Computed values

When C5H4CuN3O in Pnma, #62 is calculated with r2SCAN+rVV10, the electron density of states mass is 7.8 m_e, the effective density of conduction states at 300 K is 5.5e+20 per cm³, the distance to the next conduction band is 0.00 eV, the hole mass is 8.1 m_e, the hole density of states mass is 13 m_e and the effective density of valence states at 300 K is 1.2e+21 per cm³.
We ran r2SCAN+U on Rb3Ca2UO6 in C2/m, #12 and found that its electron density of states mass is 4.4 m_e, its effective density of conduction states at 300 K is 2.3e+20 per cm³, its distance to the next conduction band of its spin is 0.01 eV, its distance to the conduction bottom of the other spin is 0.14 eV, its hole density of states mass is 26 m_e and its effective density of valence states at 300 K is 3.3e+21 per cm³.
We ran r2SCAN+rVV10 on NaAgPbCl4 in Imma, #74 and found that its electron density of states mass is 1.4 m_e, its effective density of conduction states at 300 K is 4.3e+19 per cm³, its distance to the next conduction band is 0.45 eV, its hole mass is 3.3 m_e, its hole density of states mass is 4.8 m_e and its effective density of valence states at 300 K is 2.6e+20 per cm³.
We ran r2SCAN+rVV10 on ZnRu(NH3)4(NO)(OH)Cl4 in Cmc2_1, #36 and found that its electron density of states mass is 35 m_e, its effective density of conduction states at 300 K is 5.2e+21 per cm³, its distance to the next conduction band is 0.00 eV, its hole mass is 44 m_e, its hole density of states mass is 15 m_e and its effective density of valence states at 300 K is 1.4e+21 per cm³.
When TlIn4Br5 in Immm, #71 is calculated with r2SCAN+rVV10, the electron density of states mass is 0.68 m_e, the effective density of conduction states at 300 K is 1.4e+19 per cm³, the distance to the next conduction band is 0.34 eV, the hole mass is 0.36 m_e, the hole density of states mass is 0.69 m_e and the effective density of valence states at 300 K is 1.4e+19 per cm³.
When C13H13NOSe in P-1, #2 is calculated with r2SCAN+rVV10, the electron density of states mass is 14 m_e, the effective density of conduction states at 300 K is 1.3e+21 per cm³, the distance to the next conduction band is 0.13 eV, the hole mass is 7.0 m_e, the hole density of states mass is 7.7 m_e and the effective density of valence states at 300 K is 5.4e+20 per cm³.
When Pb6CdTeO10 in C222_1, #20 is calculated with r2SCAN, the electron density of states mass is 0.40 m_e, the effective density of conduction states at 300 K is 6.5e+18 per cm³, the distance to the next conduction band is 0.46 eV, the hole mass is 4.1 m_e, the hole density of states mass is 4.6 m_e and the effective density of valence states at 300 K is 2.5e+20 per cm³.
We ran r2SCAN on Li2NdTmSe4 in P2/m, #10 and found that its electron density of states mass is 0.81 m_e, its effective density of conduction states at 300 K is 1.8e+19 per cm³, its distance to the next conduction band is 0.07 eV, its hole mass is 0.77 m_e, its hole density of states mass is 2.0 m_e and its effective density of valence states at 300 K is 7e+19 per cm³.
We ran r2SCAN+rVV10 on bromine(I) chloride in Cmcm, #63 and found that its electron density of states mass is 3.5 m_e, its effective density of conduction states at 300 K is 1.7e+20 per cm³, its distance to the next conduction band is 0.00 eV, its hole mass is 1.7 m_e, its hole density of states mass is 3.0 m_e and its effective density of valence states at 300 K is 1.3e+20 per cm³.
When C6H4CuN4O2 in P2_1/c, #14 is calculated with r2SCAN+rVV10, the electron density of states mass is 12 m_e, the effective density of conduction states at 300 K is 1e+21 per cm³, the distance to the next conduction band of its spin is 0.10 eV, the hole mass is 49 m_e, the hole density of states mass is 14 m_e and the effective density of valence states at 300 K is 1.4e+21 per cm³.
We ran r2SCAN on NaPbCuS2 in P2/c, #13 and found that its electron density of states mass is 0.43 m_e, its effective density of conduction states at 300 K is 7e+18 per cm³, its distance to the next conduction band is 0.60 eV, its hole mass is 0.66 m_e, its hole density of states mass is 0.67 m_e and its effective density of valence states at 300 K is 1.4e+19 per cm³.
We ran r2SCAN+U on SrLaMnNbO6 in Pc and found that its electron density of states mass is 3.7 m_e, its effective density of conduction states at 300 K is 1.8e+20 per cm³, its distance to the next conduction band of its spin is 0.01 eV, its hole mass is 7.1 m_e, its hole density of states mass is 9.4 m_e and its effective density of valence states at 300 K is 7.2e+20 per cm³.
We ran r2SCAN+rVV10 on CsCd2Zn2As3 in P4mm and found that its electron density of states mass is 0.61 m_e, its effective density of conduction states at 300 K is 1.2e+19 per cm³, its distance to the next conduction band is 0.82 eV, its hole mass is 0.64 m_e, its hole density of states mass is 1.6 m_e and its effective density of valence states at 300 K is 5.3e+19 per cm³.
We ran r2SCAN+rVV10 on K3Na5Cl8 in R-3m and found that its electron density of states mass is 0.43 m_e, its effective density of conduction states at 300 K is 7e+18 per cm³, its distance to the next conduction band is 1.49 eV, its hole mass is 3.8 m_e, its hole density of states mass is 5.2 m_e and its effective density of valence states at 300 K is 3e+20 per cm³.
We ran r2SCAN+U on Fe2(PO4)Cl in C2/c, #15 and found that its electron density of states mass is 10 m_e, its effective density of conduction states at 300 K is 8.2e+20 per cm³, its distance to the next conduction band of its spin is 0.12 eV, its distance to the conduction bottom of the other spin is 0.08 eV, its hole mass is 35 m_e and its hole density of states mass is 9.4 m_e.
We ran r2SCAN on Tl4Pa3NpO12 in Im-3m and found that its electron density of states mass is 12 m_e, its effective density of conduction states at 300 K is 1.1e+21 per cm³, its distance to the next conduction band of its spin is 0.17 eV, its hole mass is 35 m_e, its hole density of states mass is 13 m_e and its effective density of valence states at 300 K is 1.2e+21 per cm³.
When aluminium trifluoride in Im-3, #204 is calculated with r2SCAN, the electron density of states mass is 0.56 m_e, the effective density of conduction states at 300 K is 1e+19 per cm³, the distance to the next conduction band is 4.68 eV, the hole mass is 5.4 m_e, the hole density of states mass is 11 m_e and the effective density of valence states at 300 K is 9.3e+20 per cm³.
We ran r2SCAN on YAg2SbS4 in P2/m, #10 and found that its electron density of states mass is 0.39 m_e, its effective density of conduction states at 300 K is 6e+18 per cm³, its distance to the next conduction band is 1.19 eV, its hole mass is 0.25 m_e, its hole density of states mass is 0.38 m_e and its effective density of valence states at 300 K is 5.9e+18 per cm³.
When Ag3VSe3S in R3m, #160 is calculated with r2SCAN+rVV10, the electron density of states mass is 12 m_e, the effective density of conduction states at 300 K is 1e+21 per cm³, the distance to the next conduction band is 0.00 eV, the hole mass is 0.83 m_e, the hole density of states mass is 0.88 m_e and the effective density of valence states at 300 K is 2.1e+19 per cm³.
We ran r2SCAN on Li2EuGeSe2S2 in C2, #5 and found that its electron density of states mass is 0.48 m_e, its effective density of conduction states at 300 K is 8.3e+18 per cm³, its distance to the next conduction band of its spin is 0.73 eV, its hole density of states mass is 49 m_e, its effective density of valence states at 300 K is 8.5e+21 per cm³ and its distance to the next valence band of its spin is 0.00 eV.
We ran r2SCAN on Bi2Pd(SeO3)4 in P2_1/c, #14 and found that its electron density of states mass is 6.9 m_e, its effective density of conduction states at 300 K is 4.6e+20 per cm³, its distance to the next conduction band is 0.08 eV, its hole mass is 13 m_e, its hole density of states mass is 13 m_e and its effective density of valence states at 300 K is 1.2e+21 per cm³.
We ran r2SCAN+U+rVV10 on K3Na3MnBr8 in R-3m and found that its electron density of states mass is 0.39 m_e, its effective density of conduction states at 300 K is 6.2e+18 per cm³, its distance to the next conduction band of its spin is 0.28 eV, its hole mass is 4.2 m_e, its hole density of states mass is 4.5 m_e and its effective density of valence states at 300 K is 2.4e+20 per cm³.
When NiSb2F8 in C2/c, #15 is calculated with r2SCAN+U, the electron density of states mass is 17 m_e, the effective density of conduction states at 300 K is 1.7e+21 per cm³, the distance to the next conduction band of its spin is 0.00 eV, the hole mass is 7.5 m_e, the hole density of states mass is 8.1 m_e and the effective density of valence states at 300 K is 5.7e+20 per cm³.
When TlCoFeF6 in P-1, #2 is calculated with r2SCAN+U, the electron density of states mass is 36 m_e, the effective density of conduction states at 300 K is 5.3e+21 per cm³, the distance to the next conduction band of its spin is 0.02 eV, the distance to the conduction bottom of the other spin is 0.00 eV, the hole mass is 12 m_e and the hole density of states mass is 11 m_e.